With PBEsol, we obtain for the band of the antisymmetric C-H stretch of CH3 bonded to N (2 modes per cell) at the reacting site before the step NMe2* + H* → HNMe2 (earlier: HNMe2 dissociates at a bond to H) on bare (111)-oriented Rh (cell covering 1.0 square nanometres) (remark: not checked against measurements) an IR intensity per cell with the field normal to the surface of 0.0 km/mol.
Calculations on the gas-phase protolysis Ru(CH3)Cp(CO)2 + CH3OH → Ru(CH3O)(CH3)(CO)2 + CpH with r²SCAN-D4//ωB97X-D3(BJ) (remark: the same calculation in ωB97M-V missed its lab check on transition metals' reaction enthalpies) yield a molar reaction enthalpy ΔrH at T = 298 K of 145.9 kJ/mol.
Calculations on the reaction La* + 3 Cl* + 2 C2H6(g) → La vacancy + LaCl(C2H5)2(g) + 2 HCl(g) at a top La atom (originally bonded to 8 Cl) on LaCl3(10-10) (1.96 nm² cell) with rev-vdW-DF2//r²SCAN+rVV10 (remark: r2SCAN+rVV10 missed its lab check on which materials etch) yield a total reaction energy per atom removed of 9.68 eV.
With detailed balance with unit sticking on r²SCAN+rVV10//rev-vdW-DF2, we obtain for adsorbed BH2OC(CF3)(CHC(CF3)(O)) on Ir(111) (remark: the same calculation in rev-vdW-DF2 missed its lab check on binding energies; a bond is so stretched that an adsorbate may be little more than its pieces; a lower, chelated state may have been missed; some starts fell apart, so it may be short-lived) a log10(k_des/s⁻¹) at 200 °C of -13.9, a log10(k_des/s⁻¹) at 300 °C of -8.1 and a log10(k_des/s⁻¹) at 400 °C of -4.1.
Calculations on the transfer of a cyclo[CCHCHCHCH] ligand from Ni(cyclo[CCHCHCHCH])(NO)* to the Al-terminated Ni2Al3(10-11) surface, leaving Ni(NO)* with RPBE//rev-vdW-DF2 (remark: this method puts whole depositions too far uphill; a ligand is bound by another atom than usual) yield a reaction energy relative to isolated adsorbed species, without coadsorbate interactions of -0.46 eV.
With RPBE, we obtain for a single niobium adatom at an A-type step, with its square microfacet, on Re(0001) (remark: the same calculation in r2SCAN+rVV10 missed its lab check on barriers) an upper-terrace diffusion barrier (hopping) of 0.308 eV, a barrier to adatom hopping along the ascending step edge, on the lower terrace side of 0.488 eV, an activation energy for hopping down over the step edge, starting at the upper edge of 0.825 eV, an Ehrlich–Schwoebel barrier for hopping (step-descent saddle energy minus terrace saddle energy) of 0.760 eV, a downhill exchange barrier at the step, from the upper edge of 0.627 eV and a Schwoebel barrier for exchange at the step edge (descent saddle less terrace saddle) of 0.562 eV.
Calculations on Al substituting for La adjacent to Zr substituting for La in hexagonal La2O3 (space group #164) (charge +1, C1 but nearly Cs symmetry, local vibrational mode: the 3rd highest of 4 found about its light atoms) with RPBE at r²SCAN's lattice (remark: its lab check passed, but had no case like this) yield a wave number within the harmonic approximation of 631 1/cm.
With PBEsol ΔSCF on HSE06 geometries, we obtain for an N atom (bonded to 3 Ga at 1.81 to 1.89 Å; 2.7 Å from the defect's centre; 1.2 Å into the GaN from the interface at the N face (000-1) of GaN) at an N vacancy (charge +3; 3.3 Å into the GaN from the interface at the N face (000-1) of GaN) in a stack of Si3N4/GaN (polar faces) (remark: atoms' shifts narrowly missed their lab check; one small model of the interface; a final state kept from drawing electrons into an empty level) a N 1s core-level shift relative to the mean binding energy inside defect-free GaN of 0.67 eV, an initial-state term of the N 1s XPS chemical shift, measured from the mean peak position within the GaN layer of the defect-free model of 0.87 eV and a total N 1s BE shift minus its initial-state part (ref. mean line inside defect-free GaN) of -0.20 eV.
With rev-vdW-DF2//r²SCAN+rVV10, we obtain for the removal of one surface atom as NH3(g) on GaN(10-10) (one OH per top Ga, one H per top N) after HF adsorption of 2.0 nm⁻² (simulation cell with a 0.99 nm² cross-section parallel to the surface) (remark: not checked against measurements; a rebuilt layer, which a real surface needn't reach; an upper bound) a ΔE_rem (minimum over sites found, any ligands supplied by the surface) of 0.80 eV.
With r2SCAN, we obtain for a near-interface Si dangling bond (three Si–O back bonds) in polar-face 4H-SiC/SiO2 after S addition (4.6 Å into the a-SiO2 from interface 1, (0001) Si face of 4H-SiC in contact with SiO2) (remark: one site in one model; the site was built around H, so may be tight; a lower structure may be missing; not checked against measurements) a binding energy Eb referenced to an isolated S atom, positive for a bound state, with the defect charge unchanged at 0 of 3.82 eV, a binding energy Eb referenced to an isolated S atom, positive for a bound state, with the defect charge unchanged at -1 of 5.12 eV, an energy released on capture of an isolated sulfur atom from vacuum (EF − EV = 0 in 4H-SiC) of 2.33 eV, a binding energy relative to an isolated S atom with the Fermi level at midgap of 4H-SiC (positive = bound) of 3.63 eV and a BE w.r.t. free S atom (positive = bound, EF at 4H-SiC CB edge) of 5.01 eV.
Calculations on an O atom (bonded to 2 Al at 1.70 to 1.72 Å with an angle of 132°; 2.9 Å from the defect's centre; 4.7 Å into the amorphous Al2O3 from the interface) at an O vacancy (charge +2; 1.9 Å into the amorphous Al2O3 from the interface) in a stack of amorphous Al2O3 on bixbyite In2O3(001) with HSE06 ΔSCF (remark: atoms' shifts narrowly missed their lab check; one small model of the interface; includes a wider rearrangement of the stack; includes this model's interface dipole) yield a core-level O 1s binding-energy shift (relative to the mean line inside the bixbyite In2O3 without the defect) of -0.12 eV.
With HSE06, we obtain for an As dangling bond (backed by three Ga) with added OH near the interface of HfO2 on GaAs(110) (1.1-Å depth in GaAs relative to interface 2, where the lower (110) face of GaAs meets HfO2) (remark: one site in one model; the passivant also bonds to other atoms; its depth differs with its charge) a net spin moment of the cell at charge 0 of 0.00 Bohr magnetons.
With r²SCAN on r²SCAN+rVV10 geometries, we obtain for a surface Ru atom (bonded to 9 Ru, and to Hf of the adsorbate; 0.1 Å above the adsorbate-free surface's top heavy atom) beside intact adsorbed Hf(MeCp)2Me(OMe) on adsorbate-free Ru (0001) facet (areal coverage of 0.63 per square nanometer) (remark: partly dissociated, with a bond stretched by over 18%; at best metastable, as a reacted form is lower) a net Bader charge of the ruthenium atom in the ground state of 0.01 e and a Bader charge of Ru with the core hole (hole charge included) of -0.26 e.
With LC-ωPBE-D3(BJ)/SMD//B3LYP-D4, we obtain for the aqueous oxidation of the Si-Si bond of Si(OH)3-Si(OH)3 (a cluster model of silicon) by HO2⁻ (3 further explicit waters, etchant at 1 mol/L, an alternative to the lowest path found, multistep oxidation) (remark: this method missed its lab check) a ΔG‡ at 25 °C (maximum rise in G from the reactants or any prior minimum) of 48.9 kJ/mol.
With PBEsol ΔSCF on HSE06 geometries, we obtain for a Hf atom (bonded to 7 O at 2.03 to 2.35 Å; 2.8 Å from the defect's centre; 3.1 Å into the amorphous HfO2 from the interface) at an O vacancy with added H (charge +1; 1.7 Å into the amorphous HfO2 from the interface) in a stack of Si(001) with an overlayer of HfO2 (remark: atoms' shifts narrowly missed their lab check; one small model of the interface; atoms move off their sites; the passivant doesn't stay bonded at the defect; the frozen core made Hf's shifts 21% too large in test molecules) a Hf 4f core-level shift with respect to the mean binding energy in the interior of a-HfO2 without the defect of 0.18 eV, an initial-state contribution to the Hf 4f core-level shift relative to the mean line position inside defect-free amorphous HfO2 of 0.37 eV and a final-state term in ΔEB(Hf 4f), taking the interior mean of the defect-free amorphous HfO2 as zero of -0.19 eV.
Calculations on the reaction Ni(cyclo[CCHCHCHCH])(Cp)* → Ni(Cp)* + cyclo[CCHCHCHCH]* on Ni/Si-terminated NiSi(010) (axes b < a < c) with optB88-vdW//rev-vdW-DF2 (remark: this method puts whole depositions too far uphill; an adsorbate's ring lies on the surface, and has nearly left its metal) yield a reaction energy relative to isolated adsorbed species, without coadsorbate interactions of -0.57 eV.
Calculations on Si2H6* decomposition to 2 SiH3* on the (110) surface of molybdenum already carrying 2.3 cyclopentadienyl (Cp) groups per square nanometer (1.75 nm² of surface per periodic cell) with harmonic transition-state theory on RPBE//rev-vdW-DF2 (remark: the path may rise further; any barrier to entering the layer is left out; only an estimate, as no saddle converged) yield a log10 γ (reaction probability per gas-phase collision with the surface, no blocking by the layer, 300 °C) of -9.3.
With r²SCAN+rVV10, we obtain for vacancy-compensated Y-doped Pca2₁ HfO2, Y on 12.5% of cation sites and vacancies on 3.12% of O sites (film orientation (001), biaxial strain -2%, alloy model: one Hf28Y4O62 SQS, domain state: single, tensor axes: 1 = long axis, 3 = P direction from the fluorite reference) (remark: not checked against measurements) an e33 piezoelectric coefficient of -0.36 C m⁻², an e31 piezoelectric coefficient of 0.20 C m⁻², an e32 piezoelectric coefficient of -1.28 C m⁻², an e15 piezoelectric coefficient of 0.37 C m⁻² and an e24 piezoelectric coefficient of 0.81 C m⁻².
Calculations on W diffusion via vacancies in Ru2Al3 (space group #139) (substitutional on the Al site, paired with V_Al) with PBEsol on r²SCAN geometries (remark: not checked against measurements) yield an impurity–vacancy binding energy (positive if attractive) of 0.23 eV.
Calculations on an In atom (neighbours O at 2.08, 2.08, 2.12, 2.18 and 2.18 Å; nearest metal In at 3.24 Å; 2.55 Å from the defect) at interstitial H (charge +1; as a hydroxyl; nearest metals In at 2.5 Å, In at 2.6 Å, In at 2.7 Å, In at 2.8 Å and In at 3.0 Å) in non-crystalline In2O3 with LAK on r²SCAN geometries (remark: such values missed their lab check, which had only other elements; a learned potential made the glass) yield an indium-115 quadrupolar coupling C_Q of -199 MHz and an asymmetry ηQ of the quadrupole coupling tensor of 0.81.
Calculations on Ru(dmbd) adsorbed on Ru/Si-terminated CsCl-type RuSi(110) precovered with 14.4 Si per nm² (0.97 nm² cell, dmbd: 2,3-dimethylbutadiene) with rev-vdW-DF2 yield a net atoms-in-molecules (AIM) charge of the adsorbate of -0.53 e, a work function shift upon adsorption of -0.44 eV and a highest harmonic vibrational frequency of the adsorbate of 3103 1/cm.
With ωB97M-V/SMD//B3LYP-D4, we obtain for the aqueous cleavage of the Si-O bond of SiF3-OSiH3 (a cluster model of SiO2) by NH3 (3 further explicit waters, etchant at 1 mol/L, associative path) (remark: this method missed its lab check; the change with temperature is unreliable; another of the molecules may react from a side branch more easily) a ΔG‡ at 80 °C (maximum rise in G from the reactants or any prior minimum) of 43.5 kJ/mol and a log10 of the Eyring rate constant per bond (s⁻¹) at 80 °C and 1 M etchant of 6.4.
With optB88-vdW on rev-vdW-DF2 geometries, we obtain for an ordered monolayer of the carboxylic acid C12H25NO2 (R-COOH → RCOO* + ½ H2, R = 11-aminoundecyl) on adsorbate-free RuAl(110) (grafting density 3.99 molecules/nm², 1 per simulation cell) (remark: this kind of calculation missed its lab check; r2SCAN+rVV10's magnetism here may be an artefact; such changes were mostly too negative; noisy by about 0.05 eV) a change in work function after coating (Δφ) of -2.21 eV.
With LDA, we obtain for a 6-layer stack of WS2 in AbA BcB AbA BcB CaC BcB stacking (sites lettered from the bottom, anions in capitals) (remark: not checked against measurements) an interlayer distance between the facing atomic planes of layers 1 and 2 from the bottom of 2.934 angstrom, an interlayer distance between the facing atomic planes of layers 2 and 3 from the bottom of 2.942 angstrom, an interlayer distance between the facing atomic planes of layers 3 and 4 from the bottom of 2.944 angstrom, an interlayer distance between the facing atomic planes of layers 4 and 5 from the bottom of 2.941 angstrom and an interlayer distance between the facing atomic planes of layers 5 and 6 from the bottom of 2.934 angstrom.
With PBE0-D3(BJ)/SMD//B3LYP-D4, we obtain for the aqueous reaction between the OH⁻ anion and SiF3-CH2CH2SiH3 (a cluster analogue of SiC or SiCO) that breaks the Si–C linkage (1 M etchant, 3 more waters treated explicitly, associative channel, distinct from the lowest-lying path found) (remark: this method missed its lab check; rough, as a constrained structure stands in for a saddle) a ΔG‡ at 25 °C (maximum rise in G from the reactants or any prior minimum) of 142.2 kJ/mol.
Calculations on the CH2CHCHC–TiSi2(131) adsorption system (Strukturbericht C54 substrate, Si/Ti termination, Miller indices in the a < b < c setting) with rev-vdW-DF2 yield a net atoms-in-molecules (AIM) charge of the adsorbate of -1.95 e, a change in work function due to adsorption of one adsorbate per 1.11 nm² of -0.08 eV and a highest harmonic vibrational frequency of the adsorbate of 3088 1/cm.
Calculations on the band of the N-C stretch of CH3 bonded to N (mixed with the C-C stretch of CH3 bonded to C; the lower in wavenumber of 2 such; 3 modes per cell) at the reacting site after the step O-H* + Hf(NEtMe)4 → O-Hf(NEtMe)3* + HNEtMe on Si(100)-(2×1) with 0.5 ML OH and 0.5 ML H (one of each on every dimer, OH all on one side of the row) (cell covering 1.2 square nanometres) with r²SCAN+rVV10 (remark: the product may have lower forms) yield a contribution of the assigned motion to the band of 34 %.
With HSE06 on r²SCAN geometries, we obtain for an O atom (bonded to 1 In and 2 Ga; 3.93 Å from the defect) at an O vacancy with one H 6.0 Å away (charge -1; as H on metal; the missing O was bonded to 1 In and 2 Ga; the metals nearest to the vacant site are In at 2.0 Å, Zn at 2.3 Å, Ga at 2.5 Å, Ga at 3.0 Å and In at 3.1 Å) in amorphous indium gallium zinc oxide with an atomic ratio of In:Ga:Zn = 2:3:1 (remark: such values missed their lab check; a learned potential made the glass; it may ionize in a larger cell; metals trap two of the electrons, and in HSE06 such forms are almost never as stable as charge +1) a ¹⁷O C_Q of 5.49 MHz.
With r²SCAN with semicore states, we obtain for an O atom (bonded to 2 In and 2 Zn at 1.97 to 2.23 Å) in amorphous In-Zn oxide (In:Zn = 2:1) (defect-free, quenched sample 5) (remark: such values missed their lab check; a learned potential made the glass) a ¹⁷O C_Q of -2.10 MHz.
Calculations on a freestanding (001)-oriented monoclinic ZrO2 (P21/c) thin film with a thickness of 6 cation layers (2×1 cell with bare faces: 2 La substituted for Zr, 1 V_O, 54 Å² cell, dopant layer = 2nd cation layer from the surface) with r²SCAN+rVV10 (remark: this method missed its lab check; includes a lasting rearrangement of the host; the doped film is only metastable with the dopants in the middle) yield a segregation energy relative to the film center (negative if favorable) of -0.572 eV per La.
Calculations on Si2H6(ads) → SiH3SiH2(ads) + H(ads) on Mo3Si(110) (Si termination, Cl precoverage 8.9 nm⁻²) (1.35 nm² of surface per periodic cell) with harmonic transition-state theory on rev-vdW-DF2 (remark: this method missed its lab check on clean surfaces' barriers; an adsorbed state may be short-lived; the layer rearranges into a higher form than its reference, and a lower one may exist; no saddle, and the path may rise further) yield a log10 of the forward rate constant in s⁻¹ at 200 °C of -0.5, a log10 of the forward rate constant in s⁻¹ at 300 °C of 1.3 and a log10 of the forward rate constant in s⁻¹ at 400 °C of 2.6.
Calculations on Ga substituting for Sn in tetragonal rutile SnO2 (1×10²⁰ cm⁻³ of defects in the +1 charge state, neglecting phonon-carrier scattering) with PBEsol (partly with r²SCAN force constants) + T-matrix and Boltzmann transport (remark: the same calculation in r2SCAN missed its lab check on dopants that give free carriers) yield an average phonon-defect relaxation rate 1/τ at 1.5 THz, mass mismatch only of 0.16 ns⁻¹, an average phonon-defect relaxation rate 1/τ at 2 THz, mass mismatch only of 0.58 ns⁻¹, an average phonon-defect relaxation rate 1/τ at 3 THz, mass mismatch only of 5.0 ns⁻¹, an average phonon-defect relaxation rate 1/τ at 4 THz, mass mismatch only of 20 ns⁻¹, an average phonon-defect relaxation rate 1/τ at 6 THz, mass mismatch only of 20 ns⁻¹ and an average phonon-defect relaxation rate 1/τ at 8 THz, mass mismatch only of 34 ns⁻¹.